First-principles data

crystal; symmetry; method; theoretical band gap [eV]; measured
Ra₂SiO₄; #198; HSE06; 4.80; -
Cr₂Mn₂Al; #166; r2SCAN; 0.00; -
Y₂ScZrO₅N; #187; HSE06; 3.33; -
CuSO4; C2/c; r²SCAN+U; 2.06; -
Fe₄S₃; #33; r²SCAN+rVV10; 0.36; -
Ge3Sb4; R-3m; r²SCAN+rVV10; 0.00; -
Cs₄SnGe₆Si₂; #8; r²SCANh; 2.38; -
RbK2Na6Sb3; P-3m1; HSEsol; 1.42; -
BaNi₂O₂; #141; r2SCAN; 0.00; -
FeGa₂; #123; r2SCAN; 0.00; -
Zn2Co3IrS8; P4332; HSE06; 1.83; -
BaHfSe₃; #62; G0W0 with spin-orbit coupling; 1.37; -
Cr₂CuAs₂; #11; r²SCAN+rVV10; 0.00; -
Hf₂GeN₄; #227; r2SCAN; 0.00; -
rock-salt strontium monoxide; #225; DD-r²SCANH with spin-orbit coupling; 6.11; band gap 6.0 eV (NaCl type, approximate)
BiScIrO₆; #149; r²SCAN+rVV10; 0.26; -
LiMnAs; P4/nmm; r²SCAN+rVV10; 0.79; -
Nb₂NiAl₃; #194; r2SCAN; 0.00; -
Sc₂SbTe₅; #139; r²SCAN+rVV10; 0.00; -
Sc₃Fe₃BeSi₂; #189; r2SCAN; 0.00; -
SiF₄ (silicon(IV) fluoride); #217; HSE06; 10.31; -
WGe₂ (tungsten digermanide); #139; r2SCAN; 0.00; -
β-diboron trioxide; #36; GW (G0W0@r²SCAN); 12.09; B2O3 (amorphous): optical gap 7.2 eV (UV absorption edge)
Mn₃Fe₄Co; #139; r2SCAN; 0.00; -
YTaF₈; #2; HSE06+D3; 7.46; -
LiCl; P63mc; HSE06; 7.35; LiCl (phase not stated): band gap 9.4 eV (minimum gap)
Sb₂SiS₆; #81; r²SCAN+rVV10; 2.13; -
MoF₃ (molybdenum(III) fluoride); #221; r²SCAN+U; 4.14; -
Ca7Cd25Al16As16S32; R3m; HSE06; 1.81; -
NaSb; P21/c; HSE06; 0.90; band gap 0.82 eV
ZnBeS2; R3m; HSE06; 3.89; -
SrCd₂Sb₂; #164; HSE06; 0.64; -